Calculated properties

At the PBEsol ΔSCF on r2SCAN+rVV10 geometries level, an O atom (bonded to O and Si of the surface) of reacted atomic O (turned into HO2 (with OH from the slab, on Si)) on hydroxylated α-quartz SiO2(0001) (9.7 geminal OH/nm²) (surface coverage 0.70 nm⁻²) (remark: its lab check passed, but had no case like this; other products may be lower; less sure, as electrons probably drifted into a level that the hole pulls down) shows a core-level O 1s binding energy (from the vacuum level of the adsorbate-free surface, calibrated to one measured line) of 539.19 eV and a core-level O 1s binding-energy shift (relative to the substrate's own line) of 1.21 eV.